Calculated properties

| crystal | system | method | remark | result |
|---|---|---|---|---|
| interstitial C near the interface of SiO2 on the polar faces of 4H-SiC (model 3) | 1.9 Å into the 4H-SiC from interface 1, the Si face, (0001), of 4H-SiC against SiO2, bonded to 1 C + 2 Si at charge +2, bonded to 4 Si at charge -2, Fermi level at the VBM of 4H-SiC, against graphite | HISS | one site in one model; the defect moves or rebonds away from this site; its depth differs with its charge; not checked against measurements | E^f (q = -1) 8.26 eV; E^f (q = -2) 11.71 eV |
| SiI₂OC(CH₃)(CHC(CH₃)(O)) surface species on Co/Si-terminated CoSi₂(110) | - | r2SCAN+rVV10//rev-vdW-DF2 | the same calculation in rev-vdW-DF2 missed its lab check | formation energy referenced to gas-phase CH₄, H₂O, SiH₄, HI and H₂ 1.00 eV |
| Ni(CH₃N(CH₂)CH₂CH₂N(CH₃)CH₃) on the Al-terminated NiAl(100) surface | - | r2SCAN+rVV10//rev-vdW-DF2 | the same calculation in rev-vdW-DF2 missed its lab check | formation energy taking Ni(s), CH₄(g), NH₃(g) and H₂(g) as the reference states 4.01 eV |
| Al(C2H5)Cp adsorbed on Al-terminated Ni2Al3(10-11) | - | RPBE//rev-vdW-DF2 | the same calculation in rev-vdW-DF2 missed its lab check; an adsorbate's ring lies on the surface, and has nearly left its metal | formation energy relative to Al(s), CH₄(g) and H₂(g) 7.54 eV |
| substitutional aluminum (Al_Ga) near the interface in an amorphous Al₂O₃-on-InGaZnO₄ stack, both layers amorphous | 0.3 Å into the amorphous InGaZnO4 from interface 2, at a site bonded to 5 O, Fermi level at the VBM of amorphous InGaZnO4, against fcc Al and α-Ga | HSE06 hybrid DFT | one site in one model; not converged with the cell's size; a hybrid's energy for a metal is a doubtful reference; not checked against measurements | E^f (q = +2) -5.68 eV |
| N-for-O substitution in amorphous Ga-Zn oxide with 5 Ga to every 1 Zn | O site originally coordinated by three Ga at 1.84, 1.86 and 2.01 Å, Fermi level at the CBM, relative to ½N₂ and ½O₂ | HISS | a learned potential made the glass; not checked against measurements, and a related check on crystals missed; one site in one model; may include the glass's own relaxation; includes a lasting rearrangement of the glass | defect formation energy E^f[X^q] for q = +1 7.07 eV |
| SiH₃ on Si-terminated NiSi₂(111) with 9.5 Cl atoms per nm² preadsorbed | slab area 1.15 × 10⁻¹⁴ cm² per cell | rev-vdW-DF2 | this method missed its lab check on clean surfaces; the surface itself rearranges; the layer rearranges into a higher form than its reference, and a lower one may exist | formation energy referenced to gas-phase SiH₄ and H₂ 0.41 eV; coverage-induced change in adsorption energy from the clean surface (positive if weaker) 1.06 eV |
| Ru(CO) adsorbed on Ru/Si-terminated CsCl-type RuSi(110) precovered with 8.2 SiCl per nm² | slab area 0.97 × 10⁻¹⁴ cm² per cell | RPBE//rev-vdW-DF2 | the same calculation in rev-vdW-DF2 missed its lab check on clean surfaces; the layer rearranges into a higher form than its reference, and a lower one may exist; the layer has a lower arrangement that the search missed; the search may have missed a lower arrangement of the layer; the layer is metastable | formation energy taking Ru(s), CH₄(g), H₂O(g) and H₂(g) as the reference states -0.36 eV; coverage-induced change in adsorption energy from the clean surface (positive if weaker) -3.02 eV |